1. Ni$_2$Si, (100)-oriented film, ca. 8 Å thick, outermost nickel exchanged for cobalt: DFT (PBEsol) work function φ 4.80 eV
2. Zr$_8$ZnN$_4$ (P$\bar{1}$, no. 2), neutral zirconium-site vacancy (site 2 of 2), supercell size: 26 atoms, reference: pure elements: HSE06 hybrid DFT (remark: doubtful: it includes the strain energy of another functional's geometry) energy of formation 3.88 eV
3. IrCoGe$_2$ (Fm$\bar{3}$m, no. 225): HSE06 hybrid DFT (remark: doubtful: it includes the strain energy of another functional's geometry) enthalpy of formation -0.17 eV/atom
4. ordered MgSe$_{0.5}$Te$_{0.5}$ (R3m, no. 160), (11$\bar{2}$0) surface, 19.7 Å thin film: DFT-LDA (remark: doubtful: it includes the strain energy of another functional's geometry) surface energy 0.43 J/m^2
5. AlSiP3 (Pnma), (001) surface, 9.1 Å film: DFT (PBEsol) conduction band minimum below the vacuum level 4.92 eV
6. MgCu$_6$Al (P$\bar{6}$m2, no. 187), zinc incorporated on the aluminum sublattice, 1 out of 6: r2SCAN meta-GGA substitution energy E$_{sub}$ 0.58 eV
7. In2TeMoO8 (Cmmm), (100) surface, 10.1 Å film: GAM calculated energy band gap 0.00 eV
8. Y$_3$AlC$_3$ (Pmma, no. 51), gallium incorporated on the aluminum sublattice, 1 out of 4: r2SCAN meta-GGA mean density of states in a window of roughly ±0.4 eV centred on E$_F$ 0.288 states/eV per atom
9. V$_4$O$_3$F$_5$ (Imm2, no. 44), zirconium incorporated on the vanadium sublattice (next to 3 F and 3 O), 1 out of 12: r2SCAN meta-GGA substitution energy E$_{sub}$ -1.86 eV
10. Mn$_2$Co$_8$Al$_5$In (P2/m, no. 10): PBEsol+DMFT long-time d-shell moment in the paramagnet (maximum over sites) 3.360 μB, maximum instantaneous local moment of a d shell 3.557 μB
11. Ga$_5$PAs$_2$Sb$_2$ (Cm, no. 8), (010) surface, 4.1 Å thin film: DFT (PBEsol) ionization potential 5.13 eV
12. V$_4$MnIr$_5$ (P4/mmm, no. 123): DFT (PBEsol) mean density of states in a window of roughly ±0.4 eV centred on E$_F$ 1.065 states/eV per atom, spin polarization near the Fermi level 3.41 %
13. SrOs$_2$O$_6$ (P$\bar{3}$1m, no. 162), (10$\bar{1}$1) surface, 13.6 Å thin film: HSE06 hybrid DFT (remark: doubtful) work function φ 4.42 eV
14. CaPdCuZn (R3m, no. 160), (11$\bar{2}$0) surface, 8.5 Å thin film: v2-sregTM work function φ 3.92 eV
15. Li2HgSiSe4 (I-42m), neutral Li vacancy, 32-atom cell: HSE06 hybrid DFT (remark: doubtful) total magnetization of the cell 0.000 μB, maximum local spin moment 0.000 μB
16. AsP (P2$_1$/m, no. 11): rVV10 mean density of states in a window of roughly ±0.4 eV centred on E$_F$ 0.180 states/eV per atom